Simulation summary

crystal, space group, theory, calculated G0W0+SOC direct band gap [eV], calculated minimum direct gap minus fundamental gap from G0W0 with spin-orbit coupling [eV]
barium hafnium sulfide Ba2Hf3S8, C2/m, G0W0 from r²SCAN (with r²SCAN's spin-orbit coupling added), 3.17, 0.07
tin sulfide Sn3S4, C2/m, G0W0 from r²SCAN (with r²SCAN's spin-orbit coupling added), 0.80, 0.00
lanthanum niobium oxide La3NbO7, Cmcm, G0W0 from r²SCAN (with r²SCAN's spin-orbit coupling added), 4.94, 0.09
SbAsSe3, Pnma, G0W0 from r²SCAN (with r²SCAN's spin-orbit coupling added), 0.98, 0.05
BiSbO4, I41/a, G0W0 from r²SCAN (with r²SCAN's spin-orbit coupling added), 3.88, 0.04
Sb2Se2S, Pnma, G0W0 from r²SCAN (with r²SCAN's spin-orbit coupling added), 1.66, 0.09
bismuth tungsten oxide Bi6WO12, R-3, G0W0 from r²SCAN (with r²SCAN's spin-orbit coupling added), 3.49, 0.41
mercury indium selenide Hg3In2Se6, R3, G0W0 from r²SCAN (with r²SCAN's spin-orbit coupling added), 0.93, 0.00
zirconium tungsten oxide ZrW2O8, P-3m1, G0W0 from r²SCAN (with r²SCAN's spin-orbit coupling added), 5.64, 0.00
ordered Mg0.75Zn0.25Se, Pmn21, G0W0 from r²SCAN (with r²SCAN's spin-orbit coupling added), 4.07, 0.00
cadmium zinc sulfide Cd2ZnS3, Imm2, G0W0 from r²SCAN (with r²SCAN's spin-orbit coupling added), 2.61, 0.00
calcium aluminum oxide Ca11Al14O32, C2, G0W0 from r²SCAN, 6.15, 0.00